First-principles data

## glassy InGaZnO4, reaction Ga-O + HBr → Ga-Br + H-O of one molecule with one Ga-O bond, at one 2 Å bond picked for a low transition state, with the attacked Ga bonded to 5 O, and the leaving O to 2 Ga and 2 In at angles of 93°, 100° and 121° to the bond, before the molecule comes
r2SCAN+rVV10 results
remark: a learned potential made the glass
Bader charge on Ga at the site of attack: 1.94 e
partial charge (Bader) on the leaving O: -1.31 e